{"compound": "melt-quenched amorphous InGaZnO4 (quench rate 270 K/ps)", "system": "Ga atom (bonded to 5 O; 3.89 Å from the defect) at interstitial H (charge -1; as H on metal; nearest metals Ga at 1.7 Å, In at 2.3 Å, Ga at 2.5 Å, Ga at 2.6 Å and Zn at 3.1 Å)", "method": "r2SCAN", "remark": "such values missed their lab check; a learned potential made the glass; usually not the lowest form at this charge", "⁷¹Ga quadrupole coupling C_Q (eQV_zz/h) [MHz]": -11.4, "electric-field-gradient (EFG) asymmetry η": 0.75}